[DFT-r2SCAN] ScVPt6 [P4/mmm]: Sc 3d projected DOS at the Fermi level (states/eV per Sc atom) = 0.090, V 3d projected DOS at the Fermi level (states/eV per V atom) = 0.76, Pt 5d projected DOS at the Fermi level (states/eV per Pt atom) = 0.59
[DFT-r2SCAN] Pb5(AsO4)3Cl [P63/m]: abs(C_Q) for Cl = 2.37 MHz, position of the highest-frequency peak in the chlorine NQR spectrum = 1.18 MHz